Computed values

rev-vdW-DF2//r2SCAN+rVV10 predicts that the reaction O-H* + SiMe2(tBu)(NMe2) → O-SiMe2(tBu)* + HNMe2 (SiMe2(tBu)(NMe2) = (tert-butyl)(dimethylamino)dimethylsilane) on a-SiO$_2$ with a surface OH coverage of 4.1 per nm² (slab cell with a surface area of 1.45 nm²) (remark: r2SCAN+rVV10 missed its lab check on barriers; a lower path may exist; one patch of a glass that a learned potential made; the slab has a lower form) has an E$_{TS}$ − E$_{IS}$, with the adsorbed state as initial state (IS) of 0.72 eV and a transition-state energy referenced to the reactants at infinite separation of -0.29 eV.